First-principles data

Formula & Space group & Case & Theory & Result \\
\hline
PtAuTe$_4$ & P-3m1, No. 164 & wavelength: 633, thickness: 10 & r2SCAN+D4, from the optical spectrum & intraband plasma frequency 4.21 eV \\
Al$_2$Te$_3$ & Imm2, No. 44 & - & r2SCAN+rVV10 with independent particles and HSE06's gap, at long wavelengths & independent-particle birefringence Δn in the long-wavelength limit 0.084; static refractive index in the independent-particle approximation 2.68 \\
MgHg$_3$As$_{16}$ & P1, No. 1 & - & r2SCAN meta-GGA & shear elastic modulus 17 GPa; elastic modulus 44 GPa \\
BeSiP$_2$ & Pmc2$_1$, No. 26 & - & r2SCAN meta-GGA & E$_{form}$ -0.44 eV per atom \\
Na$_4$F & Cmcm, No. 63 & - & r2SCAN meta-GGA & E$_{form}$ -1.12 eV per atom \\
Ca$_4$YScN$_4$ & P-3m1, No. 164 & spin-orbit: if heavy & r2SCAN meta-GGA & electrical resistivity due to phonon scattering at 300 K in the direction of highest conductivity (r²SCAN plus any spin-orbit coupling correction) 5.24 uOhm cm; maximum-to-minimum directional resistivity ratio from r2SCAN with any spin-orbit coupling correction 110.43; electrical resistivity due to phonon scattering at 77 K in the Ziman approximation, using r2SCAN with any correction for spin-orbit interaction 0.61 uOhm cm; temperature coefficient of the phonon-limited resistivity at 300 K (r2SCAN, with any spin-orbit correction) 0.426 % per K; electron transport relaxation time τ$_{tr}$ at 300 K (Drude model, r2SCAN, incl. any SOC correction) 102.6 fs; plasma energy ħω_p calculated with r2SCAN, including any SOC shift 2.47 eV \\
Rh2GeSiTe2 & P21 & - & HSEsol & magnetic moment 0.00 Bohr magnetons per atom \\
LiIn2Pb & P4/mmm & (111) surface & r2SCAN meta-GGA & γ$_{surf}$ 0.38 J m-2 \\
KHgSbTe$_3$ & P2$_1$/c, No. 14 & - & r2SCAN meta-GGA & crystallographic density D$_x$ 5.72 g/cm3; energy relative to the most stable decomposition products -9 meV per atom; cohesive energy 2.26 eV per atom \\
Mo$_5$Si$_2$N$_4$Te$_6$S$_2$ & P3, No. 143 & - & HSE06 hybrid DFT & volume per atom 20.8 Å³ per atom \\
Zr$_2$Nb$_4$In & Cmmm, No. 65 & - & linear response in r2SCAN & electron-phonon coupling strength 1.65 \\
Rb$_2$Li$_2$Mg$_3$H$_4$F$_6$ & I4/mmm, No. 139 & - & r2SCAN+rVV10 & volume per atom 11.7 Å³ per atom \\
CaSiN2 & I-42d & - & r2SCAN with the gap of HSE06, with independent particles & largest principal refractive index in the long-wavelength limit 2.09; E$_0$ (Wemple-DiDomenico model) 9.3 eV \\
MgH$_2$ & Cmce, No. 64 & - & rev-vdW-DF2 & magnetic moment 0.00 Bohr magnetons per atom \\
NiV2O6 & P21/c & - & r2SCAN+U & maximum atomic magnetic moment μ$_{max}$ 1.65 μB; spontaneous magnetization 0.00 T; energy by which FM order is favored over the best competing order -2 meV per magnetic atom \\
Sc7Se8 & Fm-3m & - & r2SCAN, from the optical spectrum & intraband plasma frequency 4.21 eV \\